tetragonal BFeSr [P4/nmm], (100)-oriented surface, 9.2 Å slab / HSEsol / theoretical energy band gap: 0.00 eV
tetragonal Br4ClInK4 [I4/m] / DFT (PBEsol) / atomic volume: 34.2 Å³ per atom
tetragonal NiV [P4/mmm], (110)-oriented surface, 10.6 Å slab / hybrid DFT (HSE06) / average DOS within approximately ±0.2 eV of the Fermi level: 0.713 states/eV per atom
Mg2Mo3O8 [P63mc], Ta substituting for Mo, 1 in 6 / DFT (r2SCAN) (remark: doubtful: it includes the strain energy of another functional's geometry) / substitutional energy: -1.68 eV
monoclinic Cu2Te3Zr [C2/m], (001)-oriented surface, 14.3 Å slab / DFT (r2SCAN) / mean nearest-neighbour distance: 2.599 angstrom / extent of the slab's atomic coordinates along the surface normal: 12.72 angstrom / shortest interatomic contact: 2.544 angstrom
monoclinic HfO8SrV2 [C2/m], S_O (site 2 of 3), 1 out of 32 / r2SCAN+rVV10 (remark: doubtful: it includes the strain energy of another functional's geometry) / substitutional energy: 2.22 eV
rhombohedral ordered HgS0.5Se0.5 [R3m] / B3LYP (remark: doubtful: the run may have ended in a false, metastable or unconverged electronic or spin state) / theoretical energy band gap: 0.49 eV
monoclinic AuCdCs2O [P2_1/m], (010)-oriented surface, 4.9 Å slab / hybrid DFT (HSE06) / theoretical energy band gap: 1.48 eV
C54-titanium disilicide, Sb_Ti, 1 out of 12 / r2SCAN+SOC / average DOS within approximately ±0.4 eV of the Fermi level: 0.369 states/eV per atom
orthorhombic CdCl2SSn [Cmcm] / rVV10 / theoretical maximum gap around the Fermi energy: 2.211 eV / theoretical energy separation between the highest filled and lowest empty states: 2.211 eV; vs experiment: CdCl2SSn (orthorhombic): band gap = 2.87 eV
cubic NNi2W3 [P4_132], P_N, 1 out of 4 / hybrid DFT (HSE06) / substitutional energy: 3.36 eV
tetragonal Cs4O4Pt [I4/m] / DFT (PBEsol) / formation energy per atom: -1.13 eV atom⁻¹
tetragonal Al4Au3La2Pt [P-4m2], Au_La^{0}, 30-atom supercell / hybrid DFT (HSE06) / average DOS within approximately ±0.4 eV of the Fermi level: 0.408 states/eV per atom
tetragonal SSiU [P4/nmm], (100)-oriented surface, 5.6 Å slab / DFT (LDA) / vacuum work function: 3.91 eV
FeB-type lanthanum monosilicide [Pnma], (001)-oriented surface, 6.0 Å slab / DFT (PBEsol) / surface energy γ: 1.11 J/m^2
monoclinic Ca2CrNbO6 [P2_1/c], V_Nb^{0}, 40-atom supercell / hybrid DFT (HSE06) (remark: not the ground state) / average outward movement of the atoms coordinating the defect site: 0.266 angstrom / maximum host-atom displacement: 0.371 angstrom